DFT results

1. In2BaPo4 [#82]: r2SCAN+rVV10 formation enthalpy -0.70 eV per atom
2. SnKCsF4 [#62]: DFT (r2SCAN) formation enthalpy -2.74 eV per atom
3. Na2ZnSn5 [I-42d]: DFT (r2SCAN) formation enthalpy -0.17 eV per atom
4. NaMgSb [Pnma]: HSE06+D3 formation enthalpy -0.64 eV per atom
5. Ti2Mg3B10 [#65]: DFT (r2SCAN) formation enthalpy -0.51 eV per atom
6. ScTaS2 [P-6m2]: DFT (r2SCAN) formation enthalpy -1.46 eV per atom
7. sillimanite (Al2SiO5) [#62]: hybrid DFT (HSE06) formation enthalpy -3.06 eV per atom [experiment: formation enthalpy -2587.8 kJ/mol (sillimanite, 298 K)]
8. IrCaO3 [#63]: r2SCAN+rVV10 formation enthalpy -1.95 eV per atom